Crystal & Space group & Case & Functional & Result \\
\hline
GeSi$_{15}$ & P1, triclinic & P dopant on a Si site & the study of a defect (r²SCAN, against HSE06's band edges) & formation energy of the defect with the Fermi level at mid-gap, under growth conditions that favour it 0.27 eV \\
TiMnO$_4$ & P4$_2$/m, tetragonal & - & r²SCAN+U & net spin moment 0.00 Bohr magnetons per atom \\
Hg$_2$In$_{30}$O$_{48}$ & P1, triclinic & - & r²SCAN & average volume per atom 13.2 A^3/atom \\
Zn$_2$Ni$_3$Ta$_2$Cs$_4$As$_7$ & P-4m2, tetragonal & - & r²SCAN+rVV10 & net spin moment 0.00 Bohr magnetons per atom \\
anti-CdI2-type Ti2O & P-3m1 & - & LDA & G 110 GPa; E 282 GPa \\
Ir$_3$Sc$_5$ & P6$_3$/mcm, hexagonal & - & PBEsol & average volume per atom 18.5 A^3/atom \\
Pt$_2$Li & P-3m1, trigonal & - & r²SCAN+rVV10 & E$_f$ -0.36 eV/atom \\
Au$_2$SiS$_3$ & Fmmm, orthorhombic & - & r²SCAN+rVV10 & E$_f$ -0.35 eV/atom \\
TaPd2 & I4/mmm & - & r²SCAN & compression modulus 226 GPa \\
ZnBe3Te4 & P-43m & - & r²SCAN & E$_f$ -0.47 eV/atom \\
In$_2$Au$_4$Na & I4/mmm, tetragonal & - & MS2 & D$_{calc}$ 12.40 g/cm3; density of states at the Fermi energy 0.33 per eV per atom \\
Ir$_4$Ti$_3$Hf & I4/mmm, tetragonal & - & r²SCAN & average volume per atom 15.5 A^3/atom \\
ZnAu$_7$(114) surface & I4/mmm, tetragonal & - & r²SCAN & workfunction 5.09 eV \\
V$_{17}$CaB$_{36}$ & P6/mmm, hexagonal & - & r²SCAN & average volume per atom 7.9 A^3/atom \\
Zn$_4$Cu$_2$Ni$_{10}$N$_3$ & I4/mmm, tetragonal & - & r²SCAN & G 71 GPa; E 190 GPa \\
Pd3Se & Cmcm & - & PBEsol & net spin moment 0.00 Bohr magnetons per atom \\